Crystal  Space group  Method  Bulk modulus [GPa]
Co2ZnB  C2/m  r2SCAN+rVV10  197
diindium pentatelluride(II)  C2/c  r2SCAN+rVV10  19
Na3HoI6  C2  r2SCAN+rVV10  13
rubidium bichromate  C2/c  DFT-r2SCAN  20
MgCdZn2O4  I-42m  DFT-r2SCAN  131
BiSc3Te2  Cmcm  r2SCAN+rVV10  68
Sr12MgCo5Si12O42  P1  r2SCAN+U  96
KTc3As2  C2/m  DFT-r2SCAN  64
Y4Pt3Si  Pmm2  DFT-r2SCAN  105
PaCr2B6  Immm  DFT-r2SCAN  270
Rb4SrI6  R-3c  DFT-r2SCAN  11
CdAl4P4Se  R3m  DFT-r2SCAN  82
La4Pd3Cu  Pmm2  DFT (LDA)  73
HfTi2N2  R-3m  DFT-r2SCAN  219
Ag3Hg2In3Te8  P-4  DFT-r2SCAN  41
Mg2Cu3Zn  P-3m1  r2SCAN+rVV10  95